Simulation summary

Formula & System & Functional & Remark & Core-level C 1s binding-energy shift (relative to C bonded to 2 H and 2 C in gaseous EtCOOH) [eV] \\
\hline
bare alpha-Al2O3 (0001) & C atom (bonded to 2 H and 2 C) of intact adsorbed EtCOOH, coverage 0.73 per nm² & HSE06 ΔSCF on r²SCAN+rVV10 geometries & not checked against measurements; at best metastable, as a reacted form is lower & -0.15 \\